According to DFT-r2SCAN, RuSc2GeSi [C2/m, #12] has a Ge quadrupolar coupling magnitude of 42.3 MHz, a highest Ge NQR frequency of 7.05 MHz, a main component Vzz of the EFG tensor at Si of -2.92 ×10²¹ V/m² and a Si quadrupolar asymmetry parameter ηQ of 0.51. At the DFT-r2SCAN level, ZnSrPoO5 [C2/c, #15] shows a Zn quadrupolar coupling magnitude of 8.47 MHz, a highest Zn NQR frequency of 2.52 MHz, a main component Vzz of the EFG tensor at Po of 27.1 ×10²¹ V/m² and a Po quadrupolar asymmetry parameter ηQ of 0.40. According to DFT-r2SCAN, Rh4NiCa2Sb3 [P-4m2, #115] has a Ni quadrupolar coupling magnitude of 2.04 MHz and a highest Ni NQR frequency of 1.02 MHz. According to DFT-r2SCAN, Zn2Pd2La3Si4 [Immm, #71] has a Zn quadrupolar coupling magnitude of 9.09 MHz and a highest Zn NQR frequency of 2.68 MHz. At the DFT-r2SCAN level, SnLiNaF6 [P-31c, #163] shows a Li quadrupolar coupling magnitude of 0.040 MHz, a highest Li NQR frequency of 0.020 MHz, a main component Vzz of the EFG tensor at Sn of 3.77 ×10²¹ V/m², a Sn quadrupolar asymmetry parameter ηQ of 0.00, a main component Vzz of the EFG tensor at F of 10.6 ×10²¹ V/m² and a F quadrupolar asymmetry parameter ηQ of 0.26. According to DFT-r2SCAN, northupite (Na3MgC2O6Cl) has a Mg quadrupolar coupling magnitude of 0.613 MHz, a highest Mg NQR frequency of 0.184 MHz, a main component Vzz of the EFG tensor at C of 3.22 ×10²¹ V/m², a C quadrupolar asymmetry parameter ηQ of 0.00, a main component Vzz of the EFG tensor at O of -12.7 ×10²¹ V/m² and an O quadrupolar asymmetry parameter ηQ of 0.98. According to DFT-r2SCAN, ZnPd6As [P4/mmm, #123] has an As quadrupolar coupling magnitude of 8.27 MHz and a highest As NQR frequency of 4.14 MHz. According to r2SCAN+rVV10, CrHg2Cs2Br4 [I4/mmm, #139] has a Cr quadrupolar coupling magnitude of 10.5 MHz, a highest Cr NQR frequency of 5.27 MHz, a main component Vzz of the EFG tensor at Br of 18.1 ×10²¹ V/m², a Br quadrupolar asymmetry parameter ηQ of 0.30, a Br quadrupolar coupling magnitude of 135 MHz and a highest Br NQR frequency of 68.8 MHz. At the DFT-r2SCAN level, GaNbTaC [P-6m2, #187] shows a Nb quadrupolar coupling magnitude of 26.7 MHz, a highest Nb NQR frequency of 4.46 MHz, a main component Vzz of the EFG tensor at C of 0.14 ×10²¹ V/m² and a C quadrupolar asymmetry parameter ηQ of 0.00. At the r2SCAN+rVV10 level, TmOI (thulium oxide iodide) [P4/nmm, #129] shows an I quadrupolar coupling magnitude of 85.6 MHz and a highest I NQR frequency of 25.7 MHz. According to DFT-r2SCAN, ZnCuBaF7 [P21/c, #14] has a Cu quadrupolar coupling magnitude of 8.72 MHz, a highest Cu NQR frequency of 4.40 MHz, a main component Vzz of the EFG tensor at Zn of -4.56 ×10²¹ V/m², a Zn quadrupolar asymmetry parameter ηQ of 0.10, a Zn quadrupolar coupling magnitude of 13.5 MHz and a highest Zn NQR frequency of 4.03 MHz. At the r2SCAN+U level, Mg2MnF6 [P42/mnm] shows a Mn quadrupolar coupling magnitude of 21.5 MHz and a highest Mn NQR frequency of 6.44 MHz.